Simulation summary

Zr<sub>4</sub>CuGa (101) [P4/mcc, No. 124], 6.1 Å film / r2SCAN / mean distance to the nearest neighbour: 2.721 Å / distance between the film's outermost nuclei: 4.604 Å / shortest distance between two atoms: 2.586 Å